Computed values

1. double perovskite Cs2BiCuCl6 in Fm-3m: HSE06 with spin-orbit coupling offset of the lowest direct bandgap above the fundamental bandgap (HSE06 hybrid functional with spin–orbit interaction) 0.55 eV, HSE06 band gap reduction due to spin-orbit coupling 0.55 eV
2. Li4MgSe3 in Imm2: DFT-HSE06 calculated minimum direct band gap 4.07 eV, D_calc 2.93 g/cm3, signed distance to the hull of all other phases (positive above) 20 meV/atom